Task: estimate the GGA-PBE result for cubic silver hexafluoroantimonate(V) (space group Fm-3m).
Answer: theoretical density 3.35 g/cm³, energy relative to competing phases -54 meV/atom and cohesive energy E$_c$ 3.53 eV per atom
When AgSbF6 (KSbF6 type, cubic, Ia-3) is measured, the density is 4.75 g/cm³ (pycnometry).

Q: What does HSE give for AlRuO4 (space group P21/c)?
A: The calculated energy band gap is 1.76 eV.

Task: estimate the r2SCAN+rVV10 result for ZrIBr (space group R-3m).
Answer: heat of formation -1.24 eV per atom

Q: What does r²SCAN give for orthorhombic Cu$_2$NiO$_3$ (space group Pmmn)?
A: The atomic volume is 9.8 Å³/atom.

Q: What does r2SCAN+rVV10 give for V3Ni4Sb4 (space group I-42m) (remark: the magnetic order is undecided)?
A: The magnetization M is 0.00 μB per atom.

Task: estimate the r²SCAN result for hexagonal Ho$_3$Mg$_3$RhGa$_2$ (space group P-62m) (element: H) (remark: 4f levels left out).
Answer: mean binding energy of hydrogen in the interstices 0.64 eV per atom, volume increase of the H-filled structure relative to the unfilled host 1.8 %, energy of the H-filled structure relative to competing phases 53 meV/atom, magnitude of ΔV per incorporated H atom 1.2 Å³ and avg. E$_{bind}$ of H inserted into the host 0.64 eV

Q: What does GGA-PBE give for monoclinic PbBeSiO$_4$ (space group Cc)?
A: The atomic volume is 12.8 Å³/atom.

Q: What does r2SCAN+rVV10, at 0 K, by one route give for triclinic Mg(OH)$_2$·H$_2$O (space group P1)?
A: The spontaneous polarisation is 19.3 μC/cm².

Q: What does r²SCAN give for hexagonal CaYTl (space group P6$_3$/mmc)?
A: The theoretical density is 6.30 g/cm³, the energy relative to competing phases is 57 meV/atom, the cohesive energy E$_c$ is 3.15 eV per atom and the total density of states (TDOS) at E$_F$ is 0.23 per eV per atom.

Task: estimate the r²SCAN result for tetragonal AgScF$_4$ (space group I4/mcm).
Answer: heat of formation -3.18 eV per atom

Q: What does r²SCAN give for tetragonal LiAg$_3$ZnAl (space group I4/mmm)?
A: The heat of formation is -0.16 eV per atom.

Q: What does r2SCAN+rVV10 give for monoclinic bismuth(III) oxide?
A: The heat of formation is -1.35 eV per atom.
When it is measured, the formation enthalpy is -138 kcal/mol (298 K).

Task: estimate the r²SCAN result for tetragonal BaSrCa$_2$ (space group P4mm).
Answer: magnetization M 0.00 μB per atom

Task: estimate the r²SCAN result for Zr5Ti (space group P-62m).
Answer: theoretical density 6.21 g/cm³, energy relative to competing phases 37 meV/atom, cohesive energy E$_c$ 5.49 eV per atom and total density of states (TDOS) at E$_F$ 0.61 per eV per atom

Q: What does r2SCAN+rVV10 give for MgNi(CN2)2 (space group Pnnm)?
A: The magnetization M is 0.00 μB per atom.

Q: What does r²SCAN give for cubic Rb$_2$NaTlF$_6$ (space group Fm-3m)?
A: The clamped-ion permittivity ε$_∞$ computed with the r2SCAN functional is 2.19.

Q: What does r2SCAN+rVV10 give for trigonal Ba$_3$PtPo$_2$ (space group P-3m1)?
A: The heat of formation is -1.43 eV per atom.

Q: What does GGA-PBE give for the (010) surface of BaSn (space group Cmcm)?
A: The electron work function is 1.92 eV.

Task: estimate the r2SCAN+D4 result for tetragonal germanium arsenide (space group P-4).
Answer: heat of formation 0.03 eV per atom

Task: estimate the r²SCAN result for huntite-type YFe3(BO3)4 (space group R32).
Answer: theoretical density 4.10 g/cm³, energy relative to competing phases 25 meV/atom and cohesive energy E$_c$ 6.26 eV per atom

Task: estimate the r²SCAN result for rhombohedral LaMgCu$_2$ (space group R-3m).
Answer: atomic volume 20.9 Å³/atom

Q: What does GGA-PBE give for VCr2Si6 (space group Immm)?
A: The K$_0$ is 187 GPa.

Q: What does GGA-PBE give for orthorhombic BiInS$_3$ (space group Pnma)?
A: The magnetization M is 0.00 μB per atom.

Task: estimate the r2SCAN+rVV10 result for tetragonal CmAsTe (space group I4/mmm).
Answer: shear modulus 38 GPa and Young's modulus 97 GPa